{"compound": "BeCs2SiO4", "space_group": "C2, no. 5", "system": "temperature: 300", "method": "Boltzmann equation in PET-MAD, on a structure that the potential relaxed and DFT didn't", "average κL at 300 K (MLIP, BTE) [W/m-K]": 4.76, "MLIP-BTE lattice thermal conductivity κL in the best-conducting direction at 300 K [W/m-K]": 12.76, "Boltzmann-transport lattice thermal conductivity κl along the poorest-conducting direction at 300 K from a machine-learned force field [W/m-K]": 0.72, "lattice thermal conductivity anisotropy ratio κ_max/κ_min at 300 K (BTE, machine-learned potential)": 17.82, "directionally averaged lattice thermal conductivity κL of the isotopically pure crystal at 300 K from the phonon BTE with an ML potential [W/m-K]": 4.79, "average fractional linewidth Γ/ω at T = 300 K from the phonon BTE with an ML potential [%]": 4.5}
{"compound": "YAlO3", "space_group": "Pnma", "system": "temperature: 300", "measured": "thermal conductivity 11 W/(m K) (orthorhombic, single crystal, 300 K, undoped)", "method": "Boltzmann equation in PET-MAD, on a structure that the potential relaxed and DFT didn't", "average κL at 300 K (MLIP, BTE) [W/m-K]": 10.01, "directionally averaged lattice thermal conductivity κL of the isotopically pure crystal at 300 K from the phonon BTE with an ML potential [W/m-K]": 10.01, "average fractional linewidth Γ/ω at T = 300 K from the phonon BTE with an ML potential [%]": 1.5, "coherence fraction κC/κL at 300 K (MLIP, BTE) [%]": 6, "4-phonon scattering normalised by total scattering for heat-transporting modes at 300 K (phonon Boltzmann equation, MLFF) [%]": 3, "MLIP-BTE mean free path Λ50 at 50% thermal conductivity accumulation at 300 K [nm]": 47.2}
{"compound": "Mo3Sn2O8", "space_group": "R3m, no. 160", "system": "temperature: 300", "method": "Boltzmann equation in PET-MAD, on a structure that the potential relaxed and DFT didn't", "average κL at 300 K (MLIP, BTE) [W/m-K]": 10.40, "directionally averaged lattice thermal conductivity κL of the isotopically pure crystal at 300 K from the phonon BTE with an ML potential [W/m-K]": 10.72, "average fractional linewidth Γ/ω at T = 300 K from the phonon BTE with an ML potential [%]": 1.3, "coherence fraction κC/κL at 300 K (MLIP, BTE) [%]": 2, "4-phonon scattering normalised by total scattering for heat-transporting modes at 300 K (phonon Boltzmann equation, MLFF) [%]": 5, "MLIP-BTE mean free path Λ50 at 50% thermal conductivity accumulation at 300 K [nm]": 102.4}
{"compound": "Be4LiRb3As4", "space_group": "Cm, no. 8", "system": "temperature: 300", "method": "Boltzmann equation in PET-MAD, on a structure that the potential relaxed and DFT didn't", "average κL at 300 K (MLIP, BTE) [W/m-K]": 1.32, "MLIP-BTE lattice thermal conductivity κL in the best-conducting direction at 300 K [W/m-K]": 3.14, "Boltzmann-transport lattice thermal conductivity κl along the poorest-conducting direction at 300 K from a machine-learned force field [W/m-K]": 0.33, "lattice thermal conductivity anisotropy ratio κ_max/κ_min at 300 K (BTE, machine-learned potential)": 9.50, "directionally averaged lattice thermal conductivity κL of the isotopically pure crystal at 300 K from the phonon BTE with an ML potential [W/m-K]": 1.33, "average fractional linewidth Γ/ω at T = 300 K from the phonon BTE with an ML potential [%]": 4.1}
{"compound": "AcI3", "space_group": "P6_3/m, no. 176", "system": "temperature: 300", "method": "Boltzmann equation in PET-OMat (on a structure that the potential relaxed and DFT didn't)", "average κL at 300 K (MLIP, BTE) [W/m-K]": 0.70, "MLIP-BTE lattice thermal conductivity κL in the best-conducting direction at 300 K [W/m-K]": 1.00, "Boltzmann-transport lattice thermal conductivity κl along the poorest-conducting direction at 300 K from a machine-learned force field [W/m-K]": 0.50, "lattice thermal conductivity anisotropy ratio κ_max/κ_min at 300 K (BTE, machine-learned potential)": 2.08, "directionally averaged lattice thermal conductivity κL of the isotopically pure crystal at 300 K from the phonon BTE with an ML potential [W/m-K]": 0.70, "average fractional linewidth Γ/ω at T = 300 K from the phonon BTE with an ML potential [%]": 3.4}
{"compound": "Ba5Te4Se", "space_group": "I4/m", "system": "temperature: 300", "method": "Boltzmann equation in PET-MAD (on a structure that the potential relaxed and DFT didn't)", "average κL at 300 K (MLIP, BTE) [W/m-K]": 3.70, "MLIP-BTE lattice thermal conductivity κL in the best-conducting direction at 300 K [W/m-K]": 3.90, "Boltzmann-transport lattice thermal conductivity κl along the poorest-conducting direction at 300 K from a machine-learned force field [W/m-K]": 3.60, "lattice thermal conductivity anisotropy ratio κ_max/κ_min at 300 K (BTE, machine-learned potential)": 1.07, "directionally averaged lattice thermal conductivity κL of the isotopically pure crystal at 300 K from the phonon BTE with an ML potential [W/m-K]": 3.80, "average fractional linewidth Γ/ω at T = 300 K from the phonon BTE with an ML potential [%]": 1.5}
{"compound": "ZrTl2S3", "space_group": "P2_1/m, no. 11", "system": "temperature: 300", "method": "Boltzmann equation in PET-MAD (on a structure that the potential relaxed and DFT didn't)", "average κL at 300 K (MLIP, BTE) [W/m-K]": 0.90, "MLIP-BTE lattice thermal conductivity κL in the best-conducting direction at 300 K [W/m-K]": 1.70, "directionally averaged lattice thermal conductivity κL of the isotopically pure crystal at 300 K from the phonon BTE with an ML potential [W/m-K]": 0.90, "average fractional linewidth Γ/ω at T = 300 K from the phonon BTE with an ML potential [%]": 5.2, "MLIP-BTE mean free path Λ50 at 50% thermal conductivity accumulation at 300 K [nm]": 5.8}
{"compound": "ScOCl", "space_group": "Pmmn, no. 59", "system": "temperature: 300", "method": "Boltzmann equation in PET-MAD, on a structure that the potential relaxed and DFT didn't", "average κL at 300 K (MLIP, BTE) [W/m-K]": 8.73, "MLIP-BTE lattice thermal conductivity κL in the best-conducting direction at 300 K [W/m-K]": 15.43, "Boltzmann-transport lattice thermal conductivity κl along the poorest-conducting direction at 300 K from a machine-learned force field [W/m-K]": 0.49, "lattice thermal conductivity anisotropy ratio κ_max/κ_min at 300 K (BTE, machine-learned potential)": 31.26, "directionally averaged lattice thermal conductivity κL of the isotopically pure crystal at 300 K from the phonon BTE with an ML potential [W/m-K]": 8.85, "average fractional linewidth Γ/ω at T = 300 K from the phonon BTE with an ML potential [%]": 4.4}